{"formula": "Be4Cd3P16RuSn8", "sg": "I-4", "xc": "DFT-r2SCAN", "V/N [Å^3/atom]": 22.1}
{"formula": "holmium iron germanide HoFe6Ge6", "sg": "Cmcm", "xc": "DFT-r2SCAN", "remark": "4f levels left out", "theoretical E_gap [eV]": 0.00}
{"formula": "iron gallium fluoride FeGa2F9", "sg": "P-3c1", "xc": "r²SCAN+rVV10", "ρ [g cm⁻³]": 4.44, "E_hull (compound itself excluded from the hull) [meV/atom]": 9, "energy of cohesion [eV atom⁻¹]": 4.42}
{"formula": "barium iridium oxide Ba4IrO6", "sg": "R-3c", "xc": "DFT-r2SCAN", "magnetization M [Bohr magnetons per atom]": 0.00}
{"formula": "Rb2SnO2", "sg": "P212121", "xc": "DFT-r2SCAN", "magnetization M [Bohr magnetons per atom]": 0.00}
{"formula": "mercury platinum sulfide HgPt2S3", "sg": "R-3m", "xc": "DFT-HSE06", "theoretical minimum direct band gap [eV]": 0.91, "theoretical Eg^SOC [eV]": 0.00}
{"formula": "AlV3O9", "sg": "C2/c", "xc": "r²SCAN+U", "magnetization M [Bohr magnetons per atom]": 0.00}
{"formula": "tin telluride Sn5Te6", "sg": "R-3m", "xc": "DFT-r2SCAN", "E_form [eV atom⁻¹]": -0.25}
{"formula": "Sb2Se2Te", "sg": "R3m", "case": "neutral selenium vacancy defect (VSe)", "xc": "r²SCAN+rVV10", "vacancy-induced Δμ_tot [μB]": 0.00}
{"formula": "KAu2Cd3", "sg": "C2/m", "xc": "DFT (LDA)", "bulk modulus K [GPa]": 42}
{"formula": "barium indium antimonide BaIn2Sb4", "sg": "P21/c", "xc": "r²SCAN+rVV10", "magnetization M [Bohr magnetons per atom]": 0.00}
{"formula": "GeSc2Te", "sg": "R3m", "xc": "r²SCAN+rVV10", "V/N [Å^3/atom]": 23.4}
{"formula": "cobalt tantalum selenide Co3Ta4Se12", "sg": "P-1", "xc": "r²SCAN+rVV10", "E_form [eV atom⁻¹]": -0.74}
{"formula": "Ba3Cr4HoO32P8", "sg": "C2", "xc": "r²SCAN+U", "remark": "4f moments left out; the magnetic order is undecided", "magnetization M [Bohr magnetons per atom]": 0.19}
{"formula": "F48NbSe7", "sg": "R-3", "xc": "HSE06+D3", "E_form [eV atom⁻¹]": -1.79}
{"formula": "thulium bismuth niobium oxide TmBi3Nb12O36", "sg": "Cm", "case": "without spin polarization", "xc": "r²SCANh", "remark": "4f levels left out", "theoretical E_gap [eV]": 3.46}